When tetragonal Sr₄CaCu (#123) is calculated with r2SCAN, the energy of formation is 0.05 eV/atom.
We ran r2SCAN on trigonal MgCd₂Zn₃S₆ (#156) (P3m1 order with 7% unlike pairs) and found that its energy of formation is -1.00 eV/atom.
We ran optB88-vdW on trigonal Hf₃S₃Se₂Te (#156) (remark: doubtful: it includes the strain energy of another functional's geometry) and found that its energy of formation is -1.58 eV/atom.
When tetragonal Ru₄Ni₅ (#139) is calculated with LDA (remark: doubtful: it includes the strain energy of another functional's geometry), the energy of formation is 0.14 eV/atom.
When rhombohedral Pb₃CdSnTe₅ (#160) is calculated with PET-OMAD-S (machine-learned potential), the energy of formation is -0.33 eV/atom.
When tetragonal Sr₂AlTaO₆ (#123) (started as P4/mmm (form 2)) is calculated with LDA (remark: doubtful: it includes the strain energy of another functional's geometry), the energy of formation is -3.46 eV/atom.
We ran PBEsol on Mg3CdWO6 (R3m) and found that its energy of formation is -1.87 eV/atom.
When tetragonal LaRhTl₄Si₂ (#123) is calculated with r2SCAN+SOC, the energy of formation is -0.10 eV/atom.
When trigonal Co₃AgCu₂ (#156) is calculated with MACE-MPA-0 (machine-learned potential), the energy of formation is 0.22 eV/atom.
We ran LDA on orthorhombic TaCu₂ (#69) (remark: doubtful: it includes the strain energy of another functional's geometry) and found that its energy of formation is 0.11 eV/atom.
We ran r2SCAN on rhombohedral PbSnZn₂Se₄ (#160) and found that its energy of formation is -0.49 eV/atom.
When rhombohedral V₆NO (#148) is calculated with LDA (remark: doubtful: it includes the strain energy of another functional's geometry), the energy of formation is -1.02 eV/atom.
We ran r2SCAN+D3(BJ)+SOC on tetragonal Ba₂Pt₃HgSn₄ (#115) and found that its energy of formation is -0.75 eV/atom.
We ran PBEsol on trigonal Mo₃WTi₂C₆ (#164) and found that its energy of formation is -0.31 eV/atom.
When monoclinic Cd₃ZnTe₄ (#12) is calculated with PBEsol, the energy of formation is -0.22 eV/atom.
When orthorhombic Mn₂ReAl₅ (#38) is calculated with LDA (remark: doubtful: it includes the strain energy of another functional's geometry), the energy of formation is -0.15 eV/atom.
When rhombohedral Pt₆Al (#148) is calculated with MS-PBEl (remark: doubtful: it includes the strain energy of another functional's geometry), the energy of formation is -0.24 eV/atom.
When tetragonal La₄Ni₆Rh₂SiGe₇ (#121) is calculated with AM05 (remark: doubtful: it includes the strain energy of another functional's geometry), the energy of formation is -0.79 eV/atom.
When Ti2NiSi2 (P4/mbm) is calculated with PBEsol, the energy of formation is -0.82 eV/atom.
We ran SevenNet-l3i5 (machine-learned potential) on hexagonal TiNi₇ (#187) and found that its energy of formation is -0.27 eV/atom.
When Sn2CuO3 (P21/m) is calculated with rev-vdW-DF2, the energy of formation is -1.13 eV/atom.
We ran optPBE-vdW on TaW3Pt2 (Cmmm) and found that its energy of formation is -0.17 eV/atom.
When rhombohedral HgCd₄Te₅ (#160) is calculated with LDA (remark: doubtful: it includes the strain energy of another functional's geometry), the energy of formation is -0.29 eV/atom.
We ran r2SCAN-L on orthorhombic Sc₃CP (#63) (remark: doubtful: it includes the strain energy of another functional's geometry) and found that its energy of formation is -1.02 eV/atom.